Q: What does r²SCAN give for a (0 1 0) slab of orthorhombic In5CuRh6 in Cmmm, no. 65?
A: The electron work function is 4.61 eV.

Task: estimate the GGA-PBEsol result for monoclinic VTi5C5 in C2/m, no. 12.
Answer: formation energy from the elements -0.81 eV per atom